First-principles data

crystal & symmetry & method & ΔH$_f$ [eV per atom] \\
\hline
Na$_2$PdC$_2$ & #70 & r2SCAN+rVV10 & 0.1 \\